DFT results

[r2SCAN+rVV10] 1T'-MoTe2(001)/cubic CdSe(110) interface: minimum distance across the interface d_min = 3.61 Å, interfacial dipole = -0.18 eV
[r2SCAN+rVV10] hexagonal C(0001)/GeAsSe(001) interface (remark: this method failed a lab check: work of separation): work of separation = 0.21 J/m²